First-principles data

According to r2SCAN+SOC, a neutral vacancy on the molybdenum sublattice (v_Mo) in trigonal VMoC (P3m1) (27-site supercell, all Δμ = 0 relative to the elemental phases) has a defect formation energy of 3.49 eV.
According to mBEEF, a neutral vacancy on the barium sublattice (V_Ba) in trigonal Ba2SrAu6 (P-31m) (27-site supercell, all Δμ = 0 relative to the elemental phases) (remark: doubtful: it includes the strain energy of another functional's geometry) has a defect formation energy of 3.36 eV.
At the HSE06 level, neutral cobalt on the actinium site (Co_Ac) in monoclinic Ac2CoSnO6 (C2/m) (30-site supercell, all Δμ = 0 relative to the elemental phases) (remark: not the ground state; doubtful: it includes the strain energy of another functional's geometry) shows a defect formation energy of 7.47 eV.
According to PBEsol, neutral tantalum on the sodium site (Ta_Na) in trigonal ordered Na0.5Li0.5TaS2 (P-3m1) (72-site supercell, all Δμ = 0 relative to the elemental phases) has a defect formation energy of 4.10 eV.
At the SevenNet-0 (machine-learned potential) level, a neutral vacancy on the zinc sublattice (V_Zn) (5-fold site) in tetragonal Ba2CuZn3Sn4 (P-4m2) (30-site supercell, all Δμ = 0 relative to the elemental phases) shows a defect formation energy of 0.50 eV.
At the PET-OMAD-S (machine-learned potential) level, neutral antimony on the tellurium site (Sb_Te) (site 1 of 2) in triclinic Y6Si2SbTe3 (P-1) (36-site supercell, all Δμ = 0 relative to the elemental phases) shows a defect formation energy of 0.78 eV.
At the PET-OMat-S (machine-learned potential) level, neutral interstitial lithium (Li_i) in monoclinic SnHf2MoS8 (C2/m) (24-site supercell, all Δμ = 0 relative to the elemental phases) shows a defect formation energy of -2.34 eV.
According to r2SCAN+D4, a neutral vacancy on the selenium sublattice (V_Se) (next to 1 Cd, 1 Mg and 2 Zn) in monoclinic MgCdZnSe3 (Cm) (36-site supercell, all Δμ = 0 relative to the elemental phases) (remark: doubtful: it includes the strain energy of another functional's geometry) has a defect formation energy of 3.67 eV.
At the r2SCAN level, a neutral P vacancy (next to 2 Ga and 2 In) in In3GaP4 (P-4m2) (32-atom cell, from the pure elements) shows a defect formation energy of 3.18 eV.
According to r2SCAN+D3(BJ), a neutral vacancy on the cesium sublattice (V_Cs) (10-fold site) in tetragonal Cs3GeF7 (P4/mbm) (44-site supercell, all Δμ = 0 relative to the elemental phases) (remark: doubtful: it includes the strain energy of another functional's geometry) has a defect formation energy of 6.54 eV.
At the PBEsol level, a neutral vacancy on the manganese sublattice (V_Mn) in cubic TiMnFePt (F-43m) (32-site supercell, all Δμ = 0 relative to the elemental phases) shows a defect formation energy of 1.75 eV.
According to MACE-MPA-0 (machine-learned potential), a neutral vacancy on the gallium sublattice (V_Ga) (3-fold site) in monoclinic Sr5Ga9 (C2/m) (42-site supercell, μ_Sr at the Sr-rich limit) has a defect formation energy of 0.46 eV.
According to r2SCAN, a neutral Se interstitial in ZrTi4Se10 (P-3m1) (45-atom cell, from the pure elements) (remark: doubtful: it includes the strain energy of another functional's geometry) has a defect formation energy of 2.00 eV.
At the HSE06 level, neutral interstitial oxygen (O_i) in trigonal CdZn5SeTe5 (P3m1) (48-site supercell, all Δμ = 0 relative to the elemental phases) (remark: doubtful: it includes the strain energy of another functional's geometry) shows a defect formation energy of -0.13 eV.
At the r2SCAN level, a neutral Cd-on-Te antisite (site 3 of 3) in Cd4SeTe3 (Pc) (32-atom cell, from the pure elements) (remark: doubtful: it includes the strain energy of another functional's geometry) shows a defect formation energy of 2.92 eV.
According to PET-MAD-S 1.6 (machine-learned potential), a neutral Zr vacancy (15-fold site) in Zr3AlS (Cmcm) (30-atom cell, from the pure elements) has a defect formation energy of 2.78 eV.
At the PET-MAD-S 1.6 (machine-learned potential) level, a neutral vacancy on the silicon sublattice (V_Si) (next to 1 C) in rhombohedral Si4C3Sn (R3m) (32-site supercell, all Δμ = 0 relative to the elemental phases) shows a defect formation energy of 0.95 eV.
According to PBEsol, a neutral vacancy on the germanium sublattice (V_Ge) in a sheet of GeTe (germanium telluride) (36-site supercell, μ_Ge at the Ge-rich limit) has a defect formation energy of 1.09 eV.
According to MACE-MPA-0 (machine-learned potential), a neutral Y vacancy (site 1 of 4) in Y6ScAlN8 (P2/m) (32-atom cell, from the pure elements) has a defect formation energy of 6.93 eV.
At the HSE06 level, neutral sulfur on the selenium site (S_Se) in tetragonal CuIn5S4Se4 (P-42m) (28-site supercell, all Δμ = 0 relative to the elemental phases) (remark: doubtful: it includes the strain energy of another functional's geometry) shows a defect formation energy of -0.05 eV.
At the MACE-MPA-0 (machine-learned potential) level, neutral zirconium on the antimony site (Zr_Sb) (next to 3 Ti and 3 Zr) in trigonal ordered Zr0.25Ti0.75Sb0.5P0.5 (P3m1) (32-site supercell, all Δμ = 0 relative to the elemental phases) shows a defect formation energy of 2.70 eV.
According to PBEsol, neutral molybdenum on the sulfur site (Mo_S) (next to 1 Re and 2 Ta) in a sheet of TaMoReS6 (27-site supercell, all Δμ = 0 relative to the elemental phases) has a defect formation energy of 5.77 eV.
According to SCAN+rVV10, a neutral gallium interstitial (Ga_i) in tetragonal ordered In4.5Ga0.5Sn (P4/mmm) (24-site supercell, all Δμ = 0 relative to the elemental phases) (remark: doubtful: it includes the strain energy of another functional's geometry) has a defect formation energy of 0.07 eV.
At the r2SCAN level, neutral interstitial copper (Cu_i) in rhombohedral La2BiFeO6 (R3) (30-site supercell, all Δμ = 0 relative to the elemental phases) shows a defect formation energy of 2.08 eV.